Formula & System & Method & Remark & ²H quadrupole coupling constant C_Q [MHz] & Quadrupolar asymmetry parameter η$_Q$ \\
\hline
amorphous InGaZnO4 (cooled at 3 K/ps) & H atom (neighbours Zn at 1.75 Å (which has 3 O), In at 1.92 Å (5 O); nearest O at 2.75 and 2.77 Å) at an O vacancy holding one H (charge +1; as H on metal; the missing O was bonded to 3 In and 1 Zn; nearest metals Zn at 2.0 Å, In at 2.0 Å, In at 2.7 Å, In at 3.1 Å and Ga at 3.3 Å) & HSE06 on r2SCAN geometries & such values missed their lab check, which had only other elements; a learned potential made the glass & 0.062 & 0.07 \\